DFT results

According to r²SCAN+rVV10, glassy SiZrBON (21.7 at.% Si, 8.9 at.% Zr, 8.1 at.% B, 36.7 at.% O and 24.5 at.% N) (remark: a learned potential made the glass) has an ε_∞ of 3.50 and a static permittivity ε_s of 8.57.
At the r²SCAN+rVV10 level, amorphous Sb56Ge8S36 (remark: a learned potential made the glass) shows an ε_∞ of 16.6 and a static permittivity ε_s of 26.7.
According to r²SCAN+rVV10, glassy hafnium lanthanum oxide (Hf0.88La0.12O1.94) (remark: a learned potential made the glass) has an ε_∞ of 4.34 and a static permittivity ε_s of 20.7.
According to r²SCAN+rVV10, glassy silicon boron oxide (Si0.82B0.18O1.91) (remark: a learned potential made the glass; the cells have voids) has an ε_∞ of 2.15 and a static permittivity ε_s of 3.75.
At the r²SCAN+rVV10 level, glassy Se-S-Ge-Sb (24 at.% S, 23 at.% Ge and 6 at.% Sb, balance Se) (remark: a learned potential made the glass) shows an ε_∞ of 5.75 and a static permittivity ε_s of 8.07.
According to r²SCAN+rVV10, glassy silicon lanthanum phosphorus oxide (Si0.5La0.39P0.11O1.86) (remark: a learned potential made the glass) has an ε_∞ of 3.03 and a static permittivity ε_s of 12.1.
According to r²SCAN+rVV10, glassy Si-Ge-O (cation ratio Si:Ge = 55:45) (remark: a learned potential made the glass; the cells have voids) has an ε_∞ of 2.32 and a static permittivity ε_s of 4.37.
At the r²SCAN+rVV10 level, glassy Ge-S-Te (38 at.% S and 24 at.% Te, balance Ge) (remark: a learned potential made the glass) shows an ε_∞ of 9.04 and a static permittivity ε_s of 15.0.
According to r²SCAN+rVV10, amorphous Zn78Si22 oxide (remark: a learned potential made the glass) has an ε_∞ of 3.45 and a static permittivity ε_s of 11.5.
At the r²SCAN+rVV10 level, glassy Te-As-Ge (21 at.% As and 15 at.% Ge, balance Te) (remark: a learned potential made the glass) shows an ε_∞ of 15.4 and a static permittivity ε_s of 24.3.
According to r²SCAN+rVV10, amorphous Sn71Ga21In8 oxide (remark: a learned potential made the glass) has an ε_∞ of 4.23 and a static permittivity ε_s of 14.4.
According to r²SCAN+rVV10, glassy HfAlSiON (28 at.% Hf, 10 at.% Al, 2 at.% Si, 30 at.% O and 30 at.% N) (remark: a learned potential made the glass) has an ε_∞ of 5.28 and a static permittivity ε_s of 20.8.
According to r²SCAN+rVV10, amorphous Ge25As10Se65 (remark: a learned potential made the glass) has an ε_∞ of 6.43 and a static permittivity ε_s of 10.0.
At the r²SCAN+rVV10 level, glassy SiAlON (38 at.% Si, 2.9 at.% Al, 16.5 at.% O and 42.6 at.% N) (remark: a learned potential made the glass) shows an ε_∞ of 3.61 and a static permittivity ε_s of 8.13.
At the r²SCAN+rVV10 level, glassy niobium tantalum titanium oxide (Nb0.69Ta0.18Ti0.13O2.435) (remark: a learned potential made the glass; the cells have voids) shows an ε_∞ of 4.54 and a static permittivity ε_s of 24.8.
At the r²SCAN+rVV10 level, amorphous Al61Mg23B16 oxynitride with 47% N (remark: a learned potential made the glass) shows an ε_∞ of 3.37 and a static permittivity ε_s of 8.88.
According to r²SCAN+rVV10, glassy B0.9N0.1:H (30 at.% H, mass density 1.746 g cm⁻³) (remark: a learned potential made the glass) has an ε_∞ of 5.98 and a static permittivity ε_s of 7.57.
At the r²SCAN+rVV10 level, glassy hafnium niobium aluminum lanthanum oxide (Hf0.52Nb0.23Al0.14La0.11O1.99) (remark: a learned potential made the glass) shows an ε_∞ of 4.26 and a static permittivity ε_s of 21.0.
At the r²SCAN+rVV10 level, glassy silicon aluminum titanium oxide (Si0.5Al0.36Ti0.14O1.82) (remark: a learned potential made the glass) shows an ε_∞ of 2.66 and a static permittivity ε_s of 6.32.
According to r²SCAN+rVV10, glassy Si-Te-Ge (37 at.% Te and 19 at.% Ge, balance Si) (remark: a learned potential made the glass) has an ε_∞ of 13.3 and a static permittivity ε_s of 18.0.
At the r²SCAN+rVV10 level, amorphous Sn61Zn39 oxide (remark: a learned potential made the glass) shows an ε_∞ of 4.32 and a static permittivity ε_s of 15.3.
At the r²SCAN+rVV10 level, glassy zinc gallium oxide (Zn0.51Ga0.49O1.245) (remark: a learned potential made the glass) shows an ε_∞ of 3.79 and a static permittivity ε_s of 13.0.
At the r²SCAN+rVV10 level, glassy HfZrON (23.4 at.% Hf, 11.5 at.% Zr, 56 at.% O and 9.1 at.% N) (remark: a learned potential made the glass) shows an ε_∞ of 4.93 and a static permittivity ε_s of 21.5.
At the r²SCAN+rVV10 level, amorphous Ti47Si31Nb22 oxide (remark: a learned potential made the glass) shows an ε_∞ of 3.94 and a static permittivity ε_s of 15.7.